{"formula": "Pd₅BiSe", "sg": "P4/mmm", "case": "neutral vacant bismuth site, 28-atom cell, chemical potentials of the pure elements", "xc": "HSE06", "remark": "doubtful: it includes the strain energy of another functional's geometry", "formation energy [eV]": 2.39}
{"formula": "ZrNi4Cu", "sg": "F-43m", "case": "neutral Cu vacancy, 24-atom cell, from the pure elements", "xc": "BLYP", "remark": "doubtful: it includes the strain energy of another functional's geometry", "formation energy [eV]": 0.90}
{"formula": "Nb₂W₂S₃Se₅", "sg": "Pm", "case": "neutral antisite sulfur on the selenium sublattice (site 5 of 5), 24-atom cell, chemical potentials of the pure elements", "xc": "rVV10", "formation energy [eV]": -0.56}
{"formula": "In₃Ga₄AsSb₆", "sg": "Cm", "case": "neutral vacant gallium site (site 3 of 4), 42-atom cell, chemical potentials of the pure elements", "xc": "r2SCAN", "formation energy [eV]": 2.55}
{"formula": "InGa4AlSb6", "sg": "Pm", "case": "neutral In-on-Ga antisite (site 1 of 4), 24-atom cell, from the pure elements", "xc": "optPBE-vdW", "remark": "doubtful: it includes the strain energy of another functional's geometry", "formation energy [eV]": 0.37}
{"formula": "BaBiBO4", "sg": "P-1", "case": "neutral O vacancy (site 1 of 3), 28-atom cell, from the pure elements", "xc": "LDA", "remark": "doubtful: it includes the strain energy of another functional's geometry", "formation energy [eV]": 6.01}
{"formula": "Y₃Zn₂Al₃", "sg": "Cmcm", "case": "neutral vacant yttrium site (next to 5 Al, 6 Y and 4 Zn), 48-atom cell, chemical potentials of the pure elements", "xc": "HSE06", "remark": "doubtful: it includes the strain energy of another functional's geometry", "formation energy [eV]": 2.69}
{"formula": "LaZr2Ga2", "sg": "I4/mmm", "case": "neutral Ga-on-La antisite, 25-atom cell, from the pure elements", "xc": "r2SCAN+SOC", "remark": "doubtful: it includes the strain energy of another functional's geometry", "formation energy [eV]": 3.39}